Calculated properties

- Na26InNb7O32 [P1]: r2SCAN meta-GGA density 3.85 g/cm3, energy relative to competing phases 37 meV atom⁻¹, cohesive energy (E_coh) 4.79 eV/atom